Calculated properties

With B3LYP, we obtain for Cd4HgZnS6 [P3m1, No. 156] (on the lattice of Cd4HgZnSe6) a calculated Eg^dir of 1.712 eV.
Calculations on Na2CdGeSe3Te [Cm, No. 8] (on the lattice of Ag2CdGeSe3Te) with evGW0@PBEsol yield a calculated Eg^dir of 2.115 eV.
Calculations on Mg2GeTe4 [I-42m] with GW (G0W0 from PBE) yield a calculated Eg^dir of 2.462 eV.
With DD-PBE0, we obtain for Cs3K2AuBi2 [R-3m, No. 166] a calculated Eg^dir of 1.253 eV.